At the r2SCAN meta-GGA level, CaNi2H6 (space group P6/mmm) shows a reflectivity at 450 nm of 13 %, a reflectivity at 550 nm of 22 %, a reflectivity at 633 nm of 30 % and a reflectivity at 650 nm of 30 %.
At the r2SCAN meta-GGA level, YZr2Pt9 (space group P4/mmm) shows a reflectivity at 450 nm of 63 %, a reflectivity at 550 nm of 57 %, a reflectivity at 633 nm of 59 % and a reflectivity at 650 nm of 59 %.
According to r2SCAN+rVV10, IrSn3S8 (space group C2/m) has a reflectivity at 450 nm of 37 %, a reflectivity at 550 nm of 31 %, a reflectivity at 633 nm of 25 % and a reflectivity at 650 nm of 25 %.
According to r2SCAN meta-GGA, Ta2Pd9Ga (space group P4/mmm) has a reflectivity at 450 nm of 60 %, a reflectivity at 550 nm of 63 %, a reflectivity at 633 nm of 61 % and a reflectivity at 650 nm of 61 %.